{"compound": "In-Zn-O in the amorphous phase (In:Zn at. ratio 1:2)", "system": "O atom (bonded to 1 In and 3 Zn; 3.23 Å from the defect) at an O vacancy (charge 0; the missing O was bonded to 3 In and 2 Zn; nearest metals Zn at 1.6 Å, In at 1.9 Å, In at 2.4 Å, Zn at 2.4 Å and In at 2.7 Å)", "method": "r²SCAN", "remark": "such values missed their lab check; a learned potential made the glass; includes a lasting rearrangement of the glass", "nuclear quadrupole coupling constant C_Q of ¹⁷O [MHz]": 1.93, "electric field gradient asymmetry parameter": 0.14}
{"compound": "amorphous phase of In-Ga-Zn-O with 2:1:3 cation stoichiometry", "system": "O atom (bonded to 2 In and 2 Zn; 3.60 Å from the defect) at an O vacancy (charge +2; the missing O was bonded to 3 In and 1 Zn; nearest metals Zn at 2.1 Å, In at 2.2 Å, In at 2.4 Å, In at 2.6 Å and In at 3.5 Å)", "method": "HSE06 on r2SCAN geometries", "remark": "such values missed their lab check; a learned potential made the glass; includes a lasting rearrangement of the glass; the sign means little, as η is near 1", "nuclear quadrupole coupling constant C_Q of ¹⁷O [MHz]": -2.85}
{"compound": "In-Zn-O in the amorphous phase (In:Zn at. ratio 5:1)", "system": "O atom (bonded to 4 In; 3.53 Å from the defect) at interstitial H (charge +1; as a hydroxyl; nearest metals Zn at 2.4 Å, In at 2.7 Å, In at 2.8 Å, In at 3.0 Å and In at 3.5 Å)", "method": "LAK on r2SCAN geometries", "remark": "such values missed their lab check; a learned potential made the glass", "nuclear quadrupole coupling constant C_Q of ¹⁷O [MHz]": 3.02}
{"compound": "amorphous In-Ga-Zn oxide (In:Ga:Zn = 3:2:1)", "system": "O atom (bonded to 1 In and 2 Ga; 2.59 Å from the defect) at an O vacancy (charge 0; the missing O was bonded to 3 In and 1 Ga; nearest metals In at 1.9 Å, In at 2.1 Å, In at 2.4 Å, Ga at 2.4 Å and Ga at 3.7 Å)", "method": "HSE06 on r2SCAN geometries", "remark": "such values missed their lab check; a learned potential made the glass; it may ionize in a larger cell", "nuclear quadrupole coupling constant C_Q of ¹⁷O [MHz]": 5.15}
{"compound": "amorphous Ga-Zn oxide (Ga:Zn = 5:1)", "system": "O atom (bonded to 3 Ga at 1.89 to 1.96 Å) (the higher in coupling of 2 such), defect-free, quenched sample 4", "method": "HSE06 on r2SCAN geometries", "remark": "such values missed their lab check; a learned potential made the glass", "nuclear quadrupole coupling constant C_Q of ¹⁷O [MHz]": 5.67}
{"compound": "In-Ga-O in the amorphous phase (In:Ga at. ratio 1:2)", "system": "O atom (of a hydroxyl; neighbours Ga at 1.85 Å (which has 4 O), In at 2.35 Å (6 O), In at 2.49 Å (6 O); H at 1.013 Å; 1.01 Å from the defect) at interstitial H (charge +1; as a hydroxyl; nearest metals Ga at 2.4 Å, In at 2.8 Å, Ga at 2.8 Å, In at 3.0 Å and Ga at 3.1 Å)", "method": "r²SCAN", "remark": "such values missed their lab check; a learned potential made the glass", "nuclear quadrupole coupling constant C_Q of ¹⁷O [MHz]": -4.54, "electric field gradient asymmetry parameter": 0.45}
{"compound": "amorphous In-Ga oxide (In:Ga = 1:5)", "system": "O atom (bonded to 1 In and 2 Ga; 3.62 Å from the defect) at an O vacancy holding two H (charge 0; as two H on metals; the missing O was bonded to 3 Ga; nearest metals Ga at 2.0 Å, Ga at 2.1 Å, Ga at 2.5 Å, Ga at 3.4 Å and In at 3.5 Å)", "method": "LAK on r2SCAN geometries", "remark": "such values missed their lab check; a learned potential made the glass", "nuclear quadrupole coupling constant C_Q of ¹⁷O [MHz]": 5.18}
{"compound": "a-In2O3", "system": "O atom (bonded to 4 In; 3.12 Å from the defect) at an O vacancy holding one H (charge +1; as H on metal; the missing O was bonded to 4 In; nearest metals In at 2.0 Å, In at 2.3 Å, In at 2.4 Å, In at 2.8 Å and In at 4.0 Å)", "method": "HSE06 on r2SCAN geometries", "remark": "such values missed their lab check; a learned potential made the glass", "nuclear quadrupole coupling constant C_Q of ¹⁷O [MHz]": 3.51}
{"compound": "Ga-Zn-O in the amorphous phase (Ga:Zn at. ratio 1:5)", "system": "O atom (bonded to 1 Ga and 3 Zn; 3.18 Å from the defect) at interstitial H (charge -1; as H on metal; nearest metals Zn at 1.6 Å, Zn at 1.7 Å, Ga at 3.3 Å, Zn at 3.4 Å and Zn at 3.5 Å)", "method": "LAK on r2SCAN geometries", "remark": "such values missed their lab check; a learned potential made the glass; usually not the lowest form at this charge; includes a lasting rearrangement of the glass", "nuclear quadrupole coupling constant C_Q of ¹⁷O [MHz]": 2.86}
{"compound": "In-Ga-O in the amorphous phase (In:Ga at. ratio 2:1)", "system": "O atom (bonded to 2 In and 2 Ga; 2.55 Å from the defect) at an O vacancy (charge 0; the missing O was bonded to 2 In and 2 Ga; nearest metals In at 1.7 Å, Ga at 1.7 Å, In at 2.1 Å, Ga at 2.9 Å and Ga at 3.6 Å)", "method": "LAK on r2SCAN geometries", "remark": "such values missed their lab check; a learned potential made the glass; includes a lasting rearrangement of the glass", "nuclear quadrupole coupling constant C_Q of ¹⁷O [MHz]": 0.80}
{"compound": "amorphous phase of In-Ga-Zn-O with 1:3:2 cation stoichiometry", "system": "O atom (bonded to 1 In, 1 Ga and 1 Zn at 1.86 to 2.13 Å), sample 6, generated by quenching, no defect introduced", "method": "r²SCAN", "remark": "such values missed their lab check; a learned potential made the glass; the sign means little, as η is near 1", "nuclear quadrupole coupling constant C_Q of ¹⁷O [MHz]": 4.39, "electric field gradient asymmetry parameter": 0.92}
{"compound": "amorphous In-Zn oxide (In:Zn = 2:1)", "system": "O atom (bonded to 3 In and 1 Zn; 3.02 Å from the defect) at an O vacancy with one H 3.7 Å away (charge -1; as H on metal; the missing O was bonded to 1 In and 2 Zn; the metals nearest to the vacant site are Zn at 1.7 Å, In at 1.8 Å, Zn at 1.8 Å, Zn at 3.0 Å and In at 3.4 Å)", "method": "LAK on r2SCAN geometries", "remark": "such values missed their lab check; a learned potential made the glass; it may ionize in a larger cell; metals trap two of the electrons, and in HSE06 such forms are almost never as stable as charge +1", "nuclear quadrupole coupling constant C_Q of ¹⁷O [MHz]": 2.23}
{"compound": "amorphous InGaZnO4 of low density (5.53 g/cm³)", "system": "O atom (bonded to 3 In; 2.94 Å from the defect) at an O vacancy with one H 3.2 Å away (charge -1; as H on metal; the missing O was bonded to 3 In and 1 Ga; the metals nearest to the vacant site are Zn at 1.4 Å, In at 1.8 Å, In at 2.3 Å, Ga at 3.0 Å and Ga at 3.5 Å)", "method": "LAK on r2SCAN geometries", "remark": "such values missed their lab check; a learned potential made the glass; metals trap two of the electrons, and in HSE06 such forms are almost never as stable as charge +1; includes a lasting rearrangement of the glass", "nuclear quadrupole coupling constant C_Q of ¹⁷O [MHz]": 4.75}
{"compound": "amorphous In-Ga oxide (In:Ga = 3:1)", "system": "O atom (bonded to 2 In and 1 Ga; 2.59 Å from the defect) at interstitial H (charge -1; as a hydroxyl; nearest metals In at 2.5 Å, Ga at 2.7 Å, In at 2.8 Å, In at 2.8 Å and In at 3.1 Å)", "method": "r²SCAN", "remark": "such values missed their lab check; a learned potential made the glass; metals trap two of the electrons, and in HSE06 such forms are almost never as stable as charge +1", "nuclear quadrupole coupling constant C_Q of ¹⁷O [MHz]": 4.95, "electric field gradient asymmetry parameter": 0.77}
{"compound": "amorphous phase of In-Ga-Zn-O with 1:4:1 cation stoichiometry", "system": "O atom (bonded to 2 In and 1 Ga; 3.26 Å from the defect) at interstitial H (charge +1; as a hydroxyl; nearest metals Ga at 2.4 Å, Ga at 2.4 Å, Ga at 2.8 Å, Zn at 3.0 Å and Ga at 3.1 Å)", "method": "LAK on r2SCAN geometries", "remark": "such values missed their lab check; a learned potential made the glass", "nuclear quadrupole coupling constant C_Q of ¹⁷O [MHz]": 6.07}
{"compound": "amorphous Ga-Zn oxide (Ga:Zn = 1:1)", "system": "O atom (bonded to 1 Ga and 2 Zn; 2.58 Å from the defect) at interstitial H (charge -1; as H on metal; nearest metals Zn at 1.6 Å, Zn at 2.0 Å, Zn at 3.2 Å, Ga at 3.2 Å and Zn at 3.5 Å)", "method": "HSE06 on r2SCAN geometries", "remark": "such values missed their lab check; a learned potential made the glass; usually not the lowest form at this charge", "nuclear quadrupole coupling constant C_Q of ¹⁷O [MHz]": 5.07}
{"compound": "Ga-Zn-O in the amorphous phase (Ga:Zn at. ratio 2:1)", "system": "O atom (bonded to 3 Ga at 1.82 to 1.92 Å), sample 3, generated by quenching, no defect introduced", "method": "r²SCAN", "remark": "such values missed their lab check; a learned potential made the glass", "nuclear quadrupole coupling constant C_Q of ¹⁷O [MHz]": 5.63, "electric field gradient asymmetry parameter": 0.33}
{"compound": "In-Zn-O in the amorphous phase (In:Zn at. ratio 1:3)", "system": "O atom (bonded to 1 In and 3 Zn; to 1 In and 4 Zn without the defect; 3.05 Å from the defect) at an O vacancy holding one H (charge +1; as H on metal; the missing O was bonded to 1 In and 3 Zn; nearest metals In at 1.8 Å, Zn at 2.1 Å, Zn at 2.2 Å, Zn at 2.2 Å and In at 3.3 Å)", "method": "HSE06 on r2SCAN geometries", "remark": "such values missed their lab check; a learned potential made the glass", "nuclear quadrupole coupling constant C_Q of ¹⁷O [MHz]": 3.08}
{"compound": "amorphous phase of In-Ga-Zn-O with 1:1:2 cation stoichiometry", "system": "O atom (bonded to 2 In and 2 Zn; 2.52 Å from the defect) at interstitial H (charge -1; as H on metal; nearest metals Zn at 1.8 Å, Zn at 1.8 Å, Zn at 2.5 Å, Zn at 2.7 Å and In at 3.0 Å)", "method": "HSE06 on r2SCAN geometries", "remark": "such values missed their lab check; a learned potential made the glass; usually not the lowest form at this charge", "nuclear quadrupole coupling constant C_Q of ¹⁷O [MHz]": 1.86}
{"compound": "Ga-Zn-O in the amorphous phase (Ga:Zn at. ratio 1:2)", "system": "O atom (bonded to 4 Zn; 3.79 Å from the defect) at an O vacancy (charge 0; the missing O was bonded to 1 Ga and 2 Zn; nearest metals Zn at 1.3 Å, Ga at 1.6 Å, Zn at 2.2 Å, Zn at 3.4 Å and Ga at 3.4 Å)", "method": "HSE06 on r2SCAN geometries", "remark": "such values missed their lab check; a learned potential made the glass", "nuclear quadrupole coupling constant C_Q of ¹⁷O [MHz]": 2.43}
{"compound": "amorphous Ga2O3", "system": "O atom (bonded to 3 Ga at 1.85 to 1.93 Å) (the higher in coupling of 2 such), defect-free, quenched sample 6", "method": "HSE06 on r2SCAN geometries", "remark": "such values missed their lab check; a learned potential made the glass", "nuclear quadrupole coupling constant C_Q of ¹⁷O [MHz]": 5.34}
{"compound": "amorphous phase of In-Ga-Zn-O with 3:1:1 cation stoichiometry", "system": "O atom (bonded to 4 In; 2.84 Å from the defect) at interstitial H (charge -1; as H on metal; nearest metals In at 1.8 Å, In at 2.2 Å, In at 2.8 Å, Ga at 3.6 Å and In at 3.6 Å)", "method": "r²SCAN", "remark": "such values missed their lab check; a learned potential made the glass; the structure isn't a minimum in HSE06; usually not the lowest form at this charge; includes a lasting rearrangement of the glass", "nuclear quadrupole coupling constant C_Q of ¹⁷O [MHz]": 1.85, "electric field gradient asymmetry parameter": 0.74}
{"compound": "amorphous phase of In-Ga-Zn-O with 2:3:1 cation stoichiometry", "system": "O atom (bonded to 3 Ga at 1.84 to 1.97 Å), sample 4, generated by quenching, no defect introduced", "method": "r²SCAN", "remark": "such values missed their lab check; a learned potential made the glass", "nuclear quadrupole coupling constant C_Q of ¹⁷O [MHz]": 5.27, "electric field gradient asymmetry parameter": 0.60}